Simulation summary

TiVCoAl (110) (F4̄3m), 6.3 Å thin film
functional: DFT-LDA
net magnetization: 0.5 μB/atom

CrMo₂C₂ (C2/m)
functional: r2SCAN meta-GGA
net magnetization: 0.4 μB/atom

Fe₂Ru₃Co₄Ni (Pm)
functional: BLYP
net magnetization: 1.0 μB/atom

CoPd₂ (001) (Immm), 8.1 Å thin film
functional: DFT (PBEsol)
net magnetization: 0.9 μB/atom

Co₂Ni₈Zn (C2/m)
functional: HSE06 hybrid DFT
net magnetization: 0.9 μB/atom

Fe₁₁Si (Cmmm)
functional: r2SCAN meta-GGA
net magnetization: 2.3 μB/atom

CeCrS₃ (Pnma)
functional: MS0
net magnetization: 0.8 μB/atom

UCoGe (010) (Pnma), 6.5 Å thin film
functional: r2SCAN meta-GGA
net magnetization: 0.6 μB/atom

CrRh₂ (I4₁/amd)
functional: vdW-DF
net magnetization: 0.5 μB/atom

RuCoCu₂Al₅ (010) (Imm2), 12.3 Å thin film
functional: r2SCAN meta-GGA
net magnetization: 0.2 μB/atom

FeCo₃Ni₂ (112̄0) (P3m1), 3.7 Å thin film
functional: DFT (PBEsol)
net magnetization: 1.6 μB/atom

Co₂NiPd (Pmm2)
functional: DFT (PBEsol)
net magnetization: 1.1 μB/atom

HfVO₄ (I4₁md)
functional: DFT (PBEsol)
net magnetization: 0.2 μB/atom

VPtS4 (C2/m), sheet, 1 layer
functional: r2SCAN+rVV10
net magnetization: 0.2 μB/atom

Fe₇Co₂ (101̄0) (P3̄m1), 10.3 Å thin film
functional: DFT (PBEsol)
net magnetization: 2.4 μB/atom

AgSnCrSe₃ (Cmcm)
functional: HSEsol
net magnetization: 0.5 μB/atom